DFT results

Crystal & Space group & System & Functional & Remark & Migration barrier at -2% biaxial strain in the (001) plane [eV] \\
\hline
θ-Al2O3 & C2/m & diffusion of Al-site Be via Al vacancies, path: the lowest for long-range travel along one line, charge -4 & r²SCAN & the pair may not be bound; a rival form or path lies close; it may have changed its form; not checked against measurements & 2.670 \\